Computed values

| Crystal | Space group | Case | Method | Remark | Result |
|---|---|---|---|---|---|
| gas-phase ligand exchange Pt(MeCp)(CH3)3 + Al(C2H5)3 → Pt(C2H5)(MeCp)(CH3)2 + Al(C2H5)2(CH3) | - | - | PW6B95-D3(BJ)//ωB97X-D3(BJ) | not checked against measurements | ΔH_rxn at 298 K -18.5 kJ mol⁻¹ |
| H-terminated Ge(100)-(2×1) (one H per dimer atom) | - | surface Ge atom (bonded to H and 2 Ge, and to C of the adsorbate; 0.1 Å above the adsorbate-free surface's top heavy atom) beside reacted GaMe3 (split into C2H6Ga (on Ge) and CH3 (on Ge)), coverage 0.78 per nm² | r²SCAN+rVV10 | other products may be lower | Ge–H bond length 1.54 Å; length of the Ge–Ge bond 2.44 Å; d(Ge–C_ads) 1.98 Å |
| hexagonal lanthanum(III) oxide | - | complex formed by a zirconium-for-lanthanum substitution and a fluorine-for-oxygen substitution (Zr_La–F_O), charge -1, spin 1/2, on the O site with 6 La at a mean 2.73 Å, about C1 symmetry, nucleus: O with 4 La at 2.31 to 2.38 Å, 2.38 Å from the atom with the most spin | r²SCAN on HSE06 geometries | the cell is far too small for this state | C_Q(¹⁷O) 0.86 MHz; site spin magnetisation (Voronoi-cell integration) 0.067 electrons |
| atomic H adsorbed on Al-terminated γ-TiAl(110) precovered with 10.2 CH3 per nm² | - | 1.37 nm² cell | rev-vdW-DF2 | this method missed its lab check on clean surfaces; the surface itself rearranges; the layer rearranges into a lower form than its reference; may include a further rebuilding of the surface | formation energy w.r.t. H2 gas -0.78 eV; change in E_ads with respect to the pristine surface (positive = less strongly bound) -0.21 eV |
| Ag-segregated Ru(0001)/3C-SiC(111) coincidence interface, Si-terminated | - | substituting on the most open Ru site, one solute atom per 0.76 nm², matched at 4:3 surface cells, rotated by 30°, SiC strained by 1.4% and 1.4% | r2SCAN | not checked against measurements; an idealized interface, with no sites tried inside the SiC | segregation energy from substitutional solution in bulk ruthenium (negative when the solute is bound) -0.89 eV |
| m-hafnium dioxide | - | complex formed by a niobium-for-hafnium substitution and an aluminum-for-hafnium substitution (Nb_Hf–Al_Hf), charge -1, spin 1/2, about C1 symmetry, nucleus: O with 1 Nb at 2.02 Å and 2 Hf at 2.08 to 2.12 Å, 2.02 Å from the atom with the most spin | r²SCAN on HSE06 geometries | in a test radical the isotropic part was over 25% off the all-electron value | a_iso(¹⁷O) 0.15 MHz; A_dip(¹⁷O) (A∥ = A_iso + 2A_dip) -3.50 MHz |
| V_Al with added H near the a-Al2O3/a-InGaZnO4 interface | - | 1.8 Å into the amorphous Al2O3 from interface 1 | HISS | one site in one model; includes a wider rearrangement of the stack; not checked against measurements | H binding energy at fixed charge state q = -2 (free-atom reference, positive = bound) 5.58 eV; E_b(H) at E_F = E_C of a-InGaZnO4 (vs. free H atom, E_b > 0 means bound) 3.56 eV |
| aluminium nitride | #186 | ordered substitutional alloy with Be occupying 1/8 of the Al sites, wurtzite structure, neutral Al7BeN8 cell of symmetry P3m1 | PBEsol | may be of another magnetic state | average lattice parameter a referred to the host unit cell 3.097 Å; mean cell parameter c, normalised to the host cell 4.902 Å |
| the gas-phase dissociative electron attachment e⁻ + SiI(NMe2)2 → Si(NMe2)2 + I⁻ | - | - | CCSD(T)//ωB97X-D3(BJ) | not checked against measurements | reaction threshold energy from thermochemistry at 0 K -1.55 eV |
| bixbyite In2O3 | Ia-3 | Ag on In's site, on the In site with 6 O neighbours at a mean 2.18 Å, net spin 1 μB at charge +1 and 0 μB at charge 0, in a metastable form at charge 0 | HISS | the host also self-traps holes; such values missed their lab check | classical (Franck-Condon) emission energy for radiative hole capture at charge 0 0.34 eV; optical ionization energy (vertical) for hole detrapping from charge +1 2.28 eV |
| aqueous [Mn(CH2N5)(OH)(H2O)4] | - | distorted octahedral, sextet, ligand bound by 1 ring N; ligand, in any protonation state: 5-aminotetrazolate | ωB97M-V/SMD//B3LYP-D4 with no outer waters | - | E_HOMO -8.477 eV; LUMO energy (may be a diffuse state) 0.575 eV; continuum solvation free energy ΔG_solv -169.9 kJ mol⁻¹; dipole moment 11.19 D |
| bare Ta(110) | - | surface Ta atom (bonded to 10 Ta, and to O and 2 C of the adsorbate; 0.1 Å above the adsorbate-free surface's top heavy atom) beside intact adsorbed acetylacetone (enol), coverage 0.81 per nm² | r²SCAN+rVV10 | - | length of the shortest tantalum–tantalum bond 2.86 Å; largest bond length d(Ta–Ta) 3.37 Å; d(Ta–O_ads) 2.24 Å; distance from Ta to the nearest C atom of the adsorbate 2.30 Å; maximum Ta–C bond distance to the adsorbate 2.39 Å |
| amorphous indium zinc oxide with an atomic In:Zn ratio of 1:1 | - | O atom (bonded to 2 In and 2 Zn at 1.97 to 2.32 Å), defect-free, quenched sample 5 | r2SCAN | such values missed their lab check; a learned potential made the glass | ¹⁷O quadrupole coupling constant (C_Q) 2.81 MHz; EFG tensor asymmetry 0.67 |
| RuAl | Pm-3m | H-O pair (interstitial H and interstitial O), CsCl type structure, 108-site supercell, 2.99 Å apart, sharing no host neighbours, H beside 2 Ru and 2 Al, O beside 2 Al and 2 Ru | r2SCAN | not checked against measurements | binding energy E_b (positive values indicate an attractive interaction) -0.030 eV |
| Ti2N | P42/mnm | Zr on Ti's site | RPBE on r²SCAN geometries | not checked against measurements | solution energy of Zr relative to bulk Zr and bulk Ti 0.50 eV |
| shorted metal-ferroelectric-metal structure of Pca2_1 Hf0.5Zr0.5O2(001) with N-terminated VN(111) as top and bottom electrodes | - | 8 cation planes thick, ordered alloy, rock-salt VN strained to fit the film, abrupt single-domain model, polarization counted from cubic fluorite | spin-polarized r²SCAN+rVV10 on geometries relaxed without spin | the same calculation in r2SCAN+rVV10 missed its lab check; an electrode reconstructed; sensitive to spin; includes any change in the interface's bonding | Φ_n(P away from electrode) − Φ_n(P toward electrode) -1.43 eV |